Q: What does r2SCAN+rVV10 give for the etch step (*CH2)(*O)2SiF + H(g) → (*O)2SiHF + *CH2• (H• breaking the Si-C back bond, from the Si side; CH2 in place of one of the site's O neighbours) on hydroxylated α-cristobalite SiO2(101) with 4.9 single silanols per nm² (cell area 1.63 nm²)?
A: The Si-H separation at the saddle point (bond formed in the reaction) is 1.53 Å, the silicon-carbon distance in the transition-state geometry, for the bond that breaks is 2.22 Å and the lower bound on the magnitude of the transition-state imaginary frequency is 203 cm-1.

Q: What does r2SCAN+rVV10 give for the reaction SiH3(g) + H* → SiH4(g) (abstraction by a radical) at a surface Ge atom next to Ge on (2×1) phase of H-covered Si(001) (surface supercell of 2.36 nm²)?
A: The d(Si–H) at the TS (bond formed) is 2.06 Å, the transition-state interatomic distance of the Ge–H bond broken in the reaction is 1.61 Å and the lower bound on the TS imaginary frequency is 619 cm-1.

Q: What does r2SCAN+rVV10 give for the etch step (*Si)GeH3 → *SiH + GeH2(g) (GeH2 leaving) on Si(111) with every top Si atom bearing a single H (cell area 1.15 nm²) (remark: the saddle covers only part of the step)?
A: The Si-H separation at the saddle point (bond formed in the reaction) is 1.79 Å, the germanium-hydrogen distance in the transition-state geometry, for the bond that breaks is 1.71 Å, the germanium-silicon distance in the transition-state geometry, for the bond that breaks is 2.44 Å and the lower bound on the magnitude of the transition-state imaginary frequency is 219 cm-1.